Simulation summary

r2SCAN gives the (001) surface plane of CrO(PO₄) (space group P4/n, no. 85) a surface energy of 0.1 J/m².
HSE06 predicts that Mn₂Cr(BO₃)₃ (space group C2/c, no. 15) has a largest atomic magnetic moment of 3.35 μB, a net magnetization of 0.44 T and a FM stabilisation energy against the most favourable competing order of -9 meV per magnetic atom.
r2SCAN gives Bi2Ti5O4 (space group I4/mmm) a B0 of 69 GPa.
HSE06+D3 gives GeSi17C18 (space group Pm) a mean atomic volume of 10 Å3/atom.
r²SCAN+rVV10 gives the MgIn₂SnN₄(100) surface (space group I4̄, no. 82) an ionisation energy of 4.4 eV.
G0W0@r²SCAN (with r²SCAN's spin-orbit coupling added) predicts that GaSi₃O₃N₃ (space group P6̄m2, no. 187) has a calculated direct QP gap (G₀W₀+SOC) of 3.17 eV and a calculated Eg,dir − Eg (G0W0+SOC) of 0.28 eV.
r²SCAN+U+rVV10 predicts that Tl₂Cu₃SnO₆ (space group P3̄m1, no. 164) has a formation energy of -1.1 eV atom⁻¹.
r²SCAN+rVV10 predicts that LiCdScS₃ (space group R3̄m, no. 166) has a density of 3.38 g cm⁻³, an E_hull (compound itself excluded from the hull) of 247 meV per atom, a cohesive energy (E_coh) of 4.11 eV atom⁻¹ and a DOS(EF) of 0.29 per eV per atom.
r2SCAN predicts that Pb₂Hf₄O₁₁ (space group P1̄, no. 2) has a formation energy of -2.9 eV atom⁻¹.
HSE06 predicts that Mg₈Zn₃O₁₁ (space group R3̄m, no. 166) has a calculated min. direct gap of 5.11 eV, a density of 4.54 g cm⁻³ and an E_hull (compound itself excluded from the hull) of 35 meV per atom.
r²SCAN+rVV10 gives Ba2HoInSe5 (space group Cmc21) a formation energy of -1.9 eV atom⁻¹.
HSE06 predicts that KDyO₂ (space group R3̄m, no. 166) has a mean atomic volume of 16 Å3/atom.
r2SCAN predicts that AlSiAsO6 (space group P42nm) has a density of 4.90 g cm⁻³, an E_hull (compound itself excluded from the hull) of 62 meV per atom and a cohesive energy (E_coh) of 5.53 eV atom⁻¹.
r2SCAN predicts that CoTe₃ (space group Im3̄, no. 204) has a calculated Eg of 0.0 eV.
r2SCAN gives Ni2Pb3Bi4 (space group Pmn21) a density of 10.11 g cm⁻³, an E_hull (compound itself excluded from the hull) of 50 meV per atom, a cohesive energy (E_coh) of 2.96 eV atom⁻¹ and a DOS(EF) of 0.43 per eV per atom.
r²SCAN+D4 predicts that LuScC (space group R3m, no. 160) has a B0 of 82 GPa.
HSE06+D3 gives bismuth triselenide (space group R3̄m, no. 166) a formation energy of -0.4 eV atom⁻¹. When it is measured, the formation enthalpy is -139.95 kJ/mol.
r2SCAN predicts that gadolinium orthoaluminate perovskite has a density of 7.44 g cm⁻³, an E_hull (compound itself excluded from the hull) of -19 meV per atom and a cohesive energy (E_coh) of 6.81 eV atom⁻¹. As measured, it has a density of 7.44 g/cm³ (perovskite).
r2SCAN predicts that LiSn₄Se₈ (space group C2/m, no. 12) has a B0 of 28 GPa.
PBEsol gives YPtSn (space group F4̄3m, no. 216) a B0 of 105 GPa.
r2SCAN gives AgCuAl₂Te₄ (space group I4̄, no. 82) a density of 5.27 g cm⁻³, an E_hull (compound itself excluded from the hull) of 7 meV per atom and a cohesive energy (E_coh) of 3.30 eV atom⁻¹.
r2SCAN predicts that Na2Sc24Sb6N21 (space group P-31m) has a mean atomic volume of 14 Å3/atom.
r2SCAN gives BeGeAs2 (space group I-42d) a density of 4.85 g cm⁻³, an E_hull (compound itself excluded from the hull) of -65 meV per atom and a cohesive energy (E_coh) of 3.59 eV atom⁻¹.
r²SCAN+rVV10 predicts that Rb₃Li₃Zn₃TeS₅ (space group Imm2, no. 44) has a mean atomic volume of 22 Å3/atom.